Calculated properties

With r2SCAN+U, we obtain for double perovskite CaFeO6Ti2 an electron mass (in the ab plane) of 0.87 m_e and an electron mass (along c) of 1.4 m_e.
With r2SCAN+U, we obtain for BCeCrO5 [C2/c, No. 15] an electron mass (along [101]) of 26 m_e.
Calculations on In2Se4Te [I4/m, No. 87] with r2SCAN+rVV10 yield an electron mass (in the ab plane) of 0.24 m_e and an electron mass (along c) of 0.25 m_e.
With DFT-r2SCAN, we obtain for the rubidium barium mercury fluoride Rb2BaHgF8 [P2/m, No. 10] an electron mass (at 6° from [10−1]) of 11 m_e and an electron mass (along b) of 30 m_e.
With r2SCAN+rVV10, we obtain for cyclotriborazane (B3H12N3) an electron mass (along b) of 0.76 m_e, an electron mass (along c) of 2.6 m_e and an electron mass (along a) of 3.0 m_e.
Calculations on the sodium thallium osmium oxide Na2Tl2OsO6 [C2/m, No. 12] with DFT-r2SCAN yield an electron mass (at 8° from c) of 0.12 m_e, an electron mass (at 8° from the normal to the bc plane) of 1.9 m_e and an electron mass (along b) of 2.6 m_e.
Calculations on LiUF4 [C2/c] with r2SCAN+U yield an electron mass (at 9° from c) of 0.72 m_e, an electron mass (along b) of 0.74 m_e and an electron mass (at 9° from the normal to the bc plane) of 0.78 m_e.
Calculations on the calcium copper plutonium sulfide CaCuPuS3 [Cmcm, No. 63] with DFT-r2SCAN yield an electron mass (along c) of 2.3 m_e and an electron mass (along a) of 11 m_e.
Calculations on the cesium thulium oxide CsTmO2 [R-3m, No. 166] with DFT-r2SCAN yield an electron mass (in the ab plane) of 0.37 m_e and an electron mass (along c) of 0.94 m_e.
With r2SCAN+U+rVV10, we obtain for the potassium cadmium manganese bromide KCd2MnBr8 [P-1, No. 2] an electron mass (at 18° from [1−11]) of 1.6 m_e, an electron mass (at 12° from [110]) of 9.0 m_e and an electron mass (at 9° from [1−1−1]) of 24 m_e.
With DFT-r2SCAN, we obtain for CaLaGa3O7 [Cmm2] an electron mass (along b) of 0.41 m_e, an electron mass (along a) of 0.42 m_e and an electron mass (along c) of 0.44 m_e.
Calculations on BiCoO6Se [P-31c, No. 163] with r2SCAN+U yield an electron mass (in the ab plane) of 1.1 m_e and an electron mass (along c) of 0.77 m_e.
With r2SCAN+rVV10, we obtain for C15H11NO4 [P-1, No. 2] an electron mass (at 15° from the normal to the ab plane) of 2.4 m_e, an electron mass (at 14° from a) of 3.2 m_e and an electron mass (at 15° from b) of 13 m_e.
Calculations on the rubidium potassium thallium bromide Rb4KTl3Br8 [R-3m, No. 166] with r2SCAN+rVV10 yield an electron mass (in the ab plane) of 0.44 m_e and an electron mass (along c) of 0.88 m_e.
With DFT-r2SCAN, we obtain for BaMgO8Si2Sr2 [P-3m1, No. 164] an electron mass (in the ab plane) of 0.40 m_e and an electron mass (along c) of 0.51 m_e.
With r2SCAN+U, we obtain for the indium gallium chromium fluoride InGaCrF6 [C2, No. 5] an electron mass (at 6° from the normal to the bc plane) of 2.4 m_e, an electron mass (along b) of 2.8 m_e and an electron mass (at 6° from c) of 3.1 m_e.
Calculations on the strontium cobalt niobium oxide Sr3CoNb2O9 [C2/m, No. 12] with r2SCAN+U yield an electron mass (at 15° from [101]) of 0.87 m_e, an electron mass (along b) of 0.96 m_e and an electron mass (at 5° from [10−1]) of 1.1 m_e.
Calculations on the niobium vanadium cobalt germanide NbVCo2Ge2 [Pm, No. 6] with DFT-r2SCAN yield an electron mass (normal to the ab plane) of 0.35 m_e, an electron mass (along b) of 0.63 m_e and an electron mass (along a) of 0.65 m_e.
Calculations on the magnesium niobium oxide Mg2Nb2O7 [P-1, No. 2] with DFT-r2SCAN yield an electron mass (at 44° from the normal to the ac plane) of 3.6 m_e, an electron mass (at 39° from the normal to the bc plane) of 5.6 m_e and an electron mass (at 30° from c) of 13 m_e.
Calculations on the thallium uranium selenide Tl2U2Se5 [Cmce, No. 64] with r2SCAN+rVV10 yield an electron mass (along c) of 2.9 m_e and an electron mass (along b) of 3.2 m_e.
With r2SCAN+rVV10, we obtain for the barium silver phosphide Ba2AgP [R3m, No. 160] an electron mass (in the ab plane) of 0.40 m_e and an electron mass (along c) of 0.65 m_e.
Calculations on Br5CaGeRb [C2/c, No. 15] with r2SCAN+rVV10 yield an electron mass (at 16° from c) of 0.74 m_e, an electron mass (along b) of 2.7 m_e and an electron mass (at 16° from the normal to the bc plane) of 2.8 m_e.
Calculations on RbSn2VF8 [P-1] with r2SCAN+U+rVV10 yield an electron mass (at 13° from [1−10]) of 14 m_e and an electron mass (at 23° from a) of 44 m_e.
With r2SCAN+rVV10, we obtain for Na3YBi2Se6 [C2/m] an electron mass (along b) of 0.33 m_e, an electron mass (along a) of 0.34 m_e and an electron mass (normal to the ab plane) of 8.8 m_e.